First-principles data

[LAK on r²SCAN geometries] amorphous InGaZnO_x (In/Ga/Zn molar ratio 10/1/1), In atom (neighbours O at 2.05, 2.13, 2.15, 2.28 and 2.29 Å; H at 1.92 Å; nearest metal In at 3.19 Å; 1.92 Å from the defect) at interstitial H (charge -1; as H on metal; nearest metals In at 1.9 Å, In at 2.1 Å, Ga at 2.3 Å, Ga at 2.6 Å and In at 2.8 Å) (remark: such values missed their lab check, which had only other elements; a learned potential made the glass; usually not the lowest form at this charge): ¹¹⁵In quadrupolar coupling constant C_Q = -146 MHz, η_Q = 0.69